Within PBEsol, α-SrSiO3 in C2/c (+1.6% biaxial strain in the (100) plane) is found to have a softest optical mode frequency at q = 0 (negative if unstable) of 80.84 1/cm.